{"formula": "Hg3S2Se", "sg": "P63mc", "case": "+3% biaxial strain in the (0001) plane", "xc": "Stillinger-Weber (force field)", "energy difference ΔE with respect to the unstrained lattice [meV atom⁻¹]": 14.53, "mean biaxial stress (tension positive) [GPa]": 2.910}
{"formula": "VAu", "sg": "P4/mmm", "case": "uniaxially strained by +3% along [001], zero transverse strain", "xc": "SevenNet-l3i5 (machine-learned potential)", "energy difference ΔE with respect to the unstrained lattice [meV atom⁻¹]": 10.74, "uniaxial stress (tension positive) [GPa]": 7.050}
{"formula": "Ta2Mo5", "sg": "R-3m", "case": "+2% biaxial strain parallel to (10-10)", "xc": "PET-OMat-S (machine-learned potential)", "energy difference ΔE with respect to the unstrained lattice [meV atom⁻¹]": 14.19, "mean biaxial stress (tension positive) [GPa]": 6.835}
{"formula": "HgInTeI", "sg": "P3m1", "case": "(0001) biaxial strain, ε∥ = +1.6%, ε⊥ = 0", "xc": "DFT (LDA)", "energy difference ΔE with respect to the unstrained lattice [meV atom⁻¹]": 3.282, "mean biaxial stress (tension positive) [GPa]": 0.936}
{"formula": "N-Nb2O5", "sg": "C2/m", "case": "(100) biaxial strain, ε∥ = +3%, ε⊥ = 0", "xc": "DFT-r2SCAN", "energy difference ΔE with respect to the unstrained lattice [meV atom⁻¹]": 28.65, "mean biaxial stress (tension positive) [GPa]": 9.980}
{"formula": "scheelite-type LuVO4", "case": "+0.8% biaxial strain parallel to (001)", "xc": "PET-OMAD-S+D3(BJ) (machine-learned potential)", "energy difference ΔE with respect to the unstrained lattice [meV atom⁻¹]": 1.030, "mean biaxial stress (tension positive) [GPa]": 1.741}
{"formula": "Co5Cu", "sg": "P2/m", "case": "-1.5% biaxial strain parallel to (010)", "xc": "MEAM (force field)", "energy difference ΔE with respect to the unstrained lattice [meV atom⁻¹]": 5.315, "mean biaxial stress (tension positive) [GPa]": -5.098}
{"formula": "Ca3CuN2O", "sg": "P4/mmm", "case": "+3% [001] uniaxial strain", "xc": "SevenNet-l3i5 (machine-learned potential)", "energy difference ΔE with respect to the unstrained lattice [meV atom⁻¹]": 5.369, "uniaxial stress (tension positive) [GPa]": 3.547}
{"formula": "Hf3NbO8", "sg": "Cmmm", "case": "-2% [001] uniaxial strain", "xc": "DFT-r2SCAN", "energy difference ΔE with respect to the unstrained lattice [meV atom⁻¹]": 2.425, "uniaxial stress (tension positive) [GPa]": -3.931}
{"formula": "RbKH2S2O6", "sg": "P1", "case": "-1.5% uniaxial strain along [001]", "xc": "DFT-r2SCAN", "energy difference ΔE with respect to the unstrained lattice [meV atom⁻¹]": 0.448, "uniaxial stress (tension positive) [GPa]": -0.449}
{"formula": "Y4RuNi3", "sg": "I4/mmm", "case": "-1.5% biaxial strain parallel to (001)", "xc": "SevenNet-0 (machine-learned potential)", "energy difference ΔE with respect to the unstrained lattice [meV atom⁻¹]": 3.785, "mean biaxial stress (tension positive) [GPa]": -2.029}
{"formula": "SrCaY4O8", "sg": "Amm2", "case": "+2.4% biaxial strain in the (001) plane", "xc": "DFT-r2SCAN", "energy difference ΔE with respect to the unstrained lattice [meV atom⁻¹]": 11.38, "mean biaxial stress (tension positive) [GPa]": 5.275}